First-principles data

1. hexagonal MoP (space group P-6m2), free-standing 0.8 nm thick (0001) film, 5 atomic planes, Mo termination on each side, ordered O adsorption on the top surface at 5.5 atoms nm⁻², [11-20] transport at 300 K: RPBE on rescaled r²SCAN geometries (remark: not checked against measurements; for the clean film: functionals differ widely on its moments) ballistic conductance ratio G/G_clean (same crystallographic direction) 0.608
2. cubic NiSi2 (space group Fm-3m), free-standing 0.62 nm thick (111) film, 6 atomic layers, Si termination top and bottom, bulk-truncated d12(Si–Ni) = 0.78 Å, ordered O adatoms (8 nm⁻²) on the top face only, 300 K, I ∥ [10-1]: r2SCAN meta-GGA (remark: not checked against measurements; for the clean film: a slightly lower magnetic state may exist) ballistic conductance ratio G/G_clean (same crystallographic direction) 0.660
3. orthorhombic NiSi (space group Pnma), free-standing 0.84 nm thick (001) film, 12 atomic layers, Si termination top and bottom, bulk-truncated d12(Si–Ni) = 0.59 Å, ordered Cl adatoms (5.9 nm⁻²) on the top face only, 300 K, I ∥ [010]: RPBE on rescaled r²SCAN geometries (remark: not checked against measurements; for the clean film: a slightly lower magnetic state may exist) ballistic conductance ratio G/G_clean (same crystallographic direction) 0.827
4. cubic Ir (space group Fm-3m), free-standing 1.09 nm thick (110) film, 8 atomic layers thick, top surface covered by an ordered fluorine overlayer at 9.5 atoms nm⁻², T = 300 K, current ∥ [001]: PBEsol on rescaled r²SCAN geometries (remark: not checked against measurements; functionals differ widely on its moments; for the clean film: a lower magnetic state may have been missed) ballistic conductance ratio G/G_clean (same crystallographic direction) 0.640
5. tetragonal NbAs (space group I4_1md), free-standing 1.18 nm thick (001) film, 8-atomic-layer asymmetric slab, ordered N adsorption on the Nb-terminated top side at 8.3 × 10¹⁴ atoms/cm², 300 K, conduction along the low-conductance in-plane <100> axis: r2SCAN meta-GGA (remark: not checked against measurements; for the clean film: magnetic here, unlike the bulk, perhaps spuriously) ballistic conductance ratio G/G_clean (same crystallographic direction) 1.24
6. cubic RuAl (space group Pm-3m), free-standing 2.95 nm thick (110) film, 14 atomic layers thick, top surface covered by an ordered hydrogen overlayer at 7.9 atoms nm⁻², T = 300 K, current ∥ [001]: r2SCAN meta-GGA (remark: not checked against measurements; a slightly lower magnetic state may exist; for the clean film: magnetic here, unlike the bulk, perhaps spuriously; for the clean film: functionals differ widely on its moments) ballistic conductance ratio G/G_clean (same crystallographic direction) 0.961
7. CoSi (space group P213), free-standing 0.66 nm thick (100) film, 12 atomic layers, both faces Co/Si-terminated and cut 0.87 Å above the next Co/Si layer, with 5.2 H atoms/nm² adsorbed in an ordered layer on the top face, 300 K, current along the less conductive in-plane <100> axis: PBEsol on rescaled r²SCAN geometries (remark: not checked against measurements; for the clean film: functionals differ widely on its moments) ballistic conductance ratio G/G_clean (same crystallographic direction) 0.854
8. orthorhombic TiSi2 (space group Fddd), free-standing 1.07 nm thick (001) film, a < b < c setting, 5 atomic layers thick, ordered N adlayer on the top surface at 5.1 atoms/nm², T = 300 K, transport along [1-10]: PBEsol on rescaled r²SCAN geometries (remark: not checked against measurements; for the clean film: functionals differ widely on its moments) ballistic conductance ratio G/G_clean (same crystallographic direction) 0.935
9. cubic NiAl (space group Pm-3m), free-standing 0.72 nm thick (100) film, 5 atomic planes, Al termination on each side, ordered H adsorption on the top surface at 6.1 atoms nm⁻², [011] transport at 300 K: RPBE on rescaled r²SCAN geometries (remark: not checked against measurements; for the clean film: a slightly lower magnetic state may exist) ballistic conductance ratio G/G_clean (same crystallographic direction) 0.669
10. cubic Rh (space group Fm-3m), free-standing 0.76 nm thick (100) film, 4 atomic layers thick, top surface covered by an ordered oxygen overlayer at 6.9 atoms nm⁻², T = 300 K, current ∥ [011]: RPBE on rescaled r²SCAN geometries (remark: not checked against measurements; for the clean film: functionals differ widely on its moments) ballistic conductance ratio G/G_clean (same crystallographic direction) 0.644